With r2SCAN, we obtain for RuGa2Al6 in P-62m a rigidity modulus of 55.4 GPa, a Young modulus of 140 GPa, a Poisson ratio (ν) of 0.27, a ρ of 4.70 g/cm3, a modulus of hydrostatic compression of 97.5 GPa and an A$_U$ of 0.18.